{"compound": "YLuN2", "space_group": "P-3m1, trigonal", "system": "under 8 GPa", "method": "HSE06", "onset of the high-absorption region (α ≥ 10/μm) [eV]": 1.668, "R(589 nm) [%]": 28.32, "RI at 589 nm": 2.937, "RI at 193 nm": 2.415, "193 nm extinction coefficient": 0.846}
{"compound": "BiInO3", "space_group": "Pna21, orthorhombic", "method": "r²SCAN", "onset of the high-absorption region (α ≥ 10/μm) [eV]": 3.614, "R(589 nm) [%]": 17.80, "RI at 589 nm": 2.460, "589 nm extinction coefficient": 0.000, "RI at 193 nm": 2.031, "193 nm extinction coefficient": 1.511}
{"compound": "SrBi2S4", "space_group": "Cmcm, orthorhombic", "method": "PBE0", "onset of the high-absorption region (α ≥ 10/μm) [eV]": 3.026, "R(589 nm) [%]": 29.37, "RI at 589 nm": 3.366, "589 nm extinction coefficient": 0.009, "RI at 193 nm": 1.223, "193 nm extinction coefficient": 2.038}
{"compound": "AgHg2InS4", "space_group": "Cm, monoclinic", "method": "r²SCAN+D4", "onset of the high-absorption region (α ≥ 10/μm) [eV]": 2.264, "R(589 nm) [%]": 23.12, "RI at 589 nm": 2.786, "589 nm extinction coefficient": 0.401, "RI at 193 nm": 2.190, "193 nm extinction coefficient": 1.419}
{"compound": "B4NPAs2", "space_group": "P-4m2, tetragonal", "method": "HSE06", "onset of the high-absorption region (α ≥ 10/μm) [eV]": 4.457, "R(589 nm) [%]": 23.65, "RI at 589 nm": 2.891, "589 nm extinction coefficient": 0.074, "RI at 193 nm": 4.086, "193 nm extinction coefficient": 1.257}
{"compound": "Au2ZnSiS3Se", "space_group": "Cm", "method": "r²SCANh", "onset of the high-absorption region (α ≥ 10/μm) [eV]": 3.047, "R(589 nm) [%]": 23.53, "RI at 589 nm": 2.884, "589 nm extinction coefficient": 0.002, "RI at 193 nm": 2.155, "193 nm extinction coefficient": 1.645}
{"compound": "Mg3Nb2O8", "space_group": "C2/m, monoclinic", "system": "uniaxial strain ε = -3% along [100]", "method": "mBJ", "onset of the high-absorption region (α ≥ 10/μm) [eV]": 5.333, "R(589 nm) [%]": 9.732, "RI at 589 nm": 1.907, "589 nm extinction coefficient": 0.000, "RI at 193 nm": 2.158, "193 nm extinction coefficient": 0.997}
{"compound": "C4O6", "space_group": "P21/c", "method": "r²SCAN+D3(BJ)", "onset of the high-absorption region (α ≥ 10/μm) [eV]": 4.289, "R(589 nm) [%]": 7.423, "RI at 589 nm": 1.749, "589 nm extinction coefficient": 0.000, "RI at 193 nm": 1.302, "193 nm extinction coefficient": 0.037}
{"compound": "Li2TlAsS4", "space_group": "I-42m", "system": "+1% biaxial strain in the (100) plane", "method": "r²SCAN", "onset of the high-absorption region (α ≥ 10/μm) [eV]": 3.189, "R(589 nm) [%]": 21.29, "RI at 589 nm": 2.711, "589 nm extinction coefficient": 0.074, "RI at 193 nm": 2.246, "193 nm extinction coefficient": 1.913}
{"compound": "PoBiBr", "space_group": "P3m1, trigonal", "system": "uniaxial strain ε = +2% along [11-20]", "method": "r²SCAN+D3(BJ)", "onset of the high-absorption region (α ≥ 10/μm) [eV]": 1.867, "R(589 nm) [%]": 41.80, "RI at 589 nm": 4.510, "589 nm extinction coefficient": 0.798, "RI at 193 nm": 0.659, "193 nm extinction coefficient": 1.228}
{"compound": "Pb4SSe2Te", "space_group": "Cmme, orthorhombic", "method": "MN12-SX", "onset of the high-absorption region (α ≥ 10/μm) [eV]": 2.019, "R(589 nm) [%]": 47.42, "RI at 589 nm": 5.345, "RI at 193 nm": 0.691, "193 nm extinction coefficient": 1.688}
{"compound": "Si", "space_group": "P42/mnm, tetragonal", "method": "HSE06", "onset of the high-absorption region (α ≥ 10/μm) [eV]": 2.680, "R(589 nm) [%]": 31.10, "RI at 589 nm": 3.522, "589 nm extinction coefficient": 0.008, "RI at 193 nm": 1.667, "193 nm extinction coefficient": 2.865, "lab value": "Si (Fd-3m): refractive index = 3.5 (mid-infrared)"}
{"compound": "Sr2SnO4", "space_group": "P42/ncm, tetragonal", "method": "r²SCAN", "onset of the high-absorption region (α ≥ 10/μm) [eV]": 4.754, "R(589 nm) [%]": 10.23, "RI at 589 nm": 1.941, "589 nm extinction coefficient": 0.000, "RI at 193 nm": 2.447, "193 nm extinction coefficient": 0.574}
{"compound": "YScCu2Te4", "space_group": "P2/m", "method": "r²SCAN", "onset of the high-absorption region (α ≥ 10/μm) [eV]": 1.476, "R(589 nm) [%]": 38.47, "RI at 589 nm": 3.517, "589 nm extinction coefficient": 1.569, "RI at 193 nm": 1.808, "193 nm extinction coefficient": 1.928}
{"compound": "BaZrO3", "space_group": "I4/mcm, tetragonal", "method": "DD-r²SCANH", "onset of the high-absorption region (α ≥ 10/μm) [eV]": 6.096, "R(589 nm) [%]": 12.24, "RI at 589 nm": 2.077, "589 nm extinction coefficient": 0.000, "RI at 193 nm": 2.723, "193 nm extinction coefficient": 0.261}
{"compound": "LiLa2RuO6", "space_group": "P21/c", "system": "+1.2% biaxial strain in the (001) plane", "method": "HSE06", "onset of the high-absorption region (α ≥ 10/μm) [eV]": 3.550, "R(589 nm) [%]": 16.64, "RI at 589 nm": 2.378, "589 nm extinction coefficient": 0.000, "RI at 193 nm": 2.840, "193 nm extinction coefficient": 0.639}
{"compound": "CuBSSe", "space_group": "Cc, monoclinic", "method": "r²SCAN", "onset of the high-absorption region (α ≥ 10/μm) [eV]": 2.919, "R(589 nm) [%]": 27.84, "RI at 589 nm": 3.234, "589 nm extinction coefficient": 0.004, "RI at 193 nm": 2.698, "193 nm extinction coefficient": 1.435}
{"compound": "CsTaAs2O8", "space_group": "C2/m", "method": "LAK", "onset of the high-absorption region (α ≥ 10/μm) [eV]": 4.809, "R(589 nm) [%]": 8.177, "RI at 589 nm": 1.801, "589 nm extinction coefficient": 0.000, "RI at 193 nm": 1.831, "193 nm extinction coefficient": 0.851}
{"compound": "TiSeS4", "space_group": "P2/m, monoclinic", "method": "HSE06+D3", "onset of the high-absorption region (α ≥ 10/μm) [eV]": 1.530, "R(589 nm) [%]": 47.21, "RI at 589 nm": 3.776, "589 nm extinction coefficient": 2.409, "RI at 193 nm": 1.379, "193 nm extinction coefficient": 2.546}
{"compound": "GaSbO4", "space_group": "P2/c, monoclinic", "method": "RS-DDH", "onset of the high-absorption region (α ≥ 10/μm) [eV]": 5.410, "R(589 nm) [%]": 9.906, "RI at 589 nm": 1.919, "589 nm extinction coefficient": 0.000, "RI at 193 nm": 2.172, "193 nm extinction coefficient": 0.326}
{"compound": "cubic Rb2KYF6", "method": "B3LYP", "onset of the high-absorption region (α ≥ 10/μm) [eV]": 9.529, "R(589 nm) [%]": 2.766, "RI at 589 nm": 1.399, "589 nm extinction coefficient": 0.000, "RI at 193 nm": 1.469, "193 nm extinction coefficient": 0.000}
{"compound": "Y2ScGaO6", "space_group": "R-3, rhombohedral", "method": "B1WC", "onset of the high-absorption region (α ≥ 10/μm) [eV]": 6.504, "R(589 nm) [%]": 11.35, "RI at 589 nm": 2.016, "589 nm extinction coefficient": 0.000, "RI at 193 nm": 2.826, "193 nm extinction coefficient": 0.081}
{"compound": "MgLa2ZrO6", "space_group": "R-3, rhombohedral", "system": "+1.5% biaxial strain parallel to (0001), zero out-of-plane strain", "method": "GGA-PBEsol", "onset of the high-absorption region (α ≥ 10/μm) [eV]": 4.597, "R(589 nm) [%]": 15.79, "RI at 589 nm": 2.318, "589 nm extinction coefficient": 0.000, "RI at 193 nm": 2.523, "193 nm extinction coefficient": 1.087}
{"compound": "BeCd3TeS3", "space_group": "Amm2", "system": "on the lattice of BeHg3TeS3", "method": "BEEF-vdW", "onset of the high-absorption region (α ≥ 10/μm) [eV]": 2.584, "R(589 nm) [%]": 23.58, "RI at 589 nm": 2.861, "589 nm extinction coefficient": 0.262, "RI at 193 nm": 1.897, "193 nm extinction coefficient": 1.791}